| formula | space group | theory | result |
|---|---|---|---|
| NiTi(PO4)2 | P21/m | r²SCAN+U | effective mass of holes at 3° to the a-axis 4.8 m₀; m*_h,b 8.3 m₀ |
| Cu2(SO4)3 | C2/c | r2SCAN | m*_h,b 23 m₀; effective mass of holes at 2° to the c-axis 42 m₀ |